r2SCAN+rVV10//rev-vdW-DF2 gives the dissociation of adsorbed CH3C(CH2)CH2 into adsorbed CH3C(CH)CH2 and H on the Al/Ir-terminated IrAl(110) surface (remark: the same calculation in rev-vdW-DF2 missed its lab check) a barrier height from the adsorbed reactant to the transition state of 0.69 eV.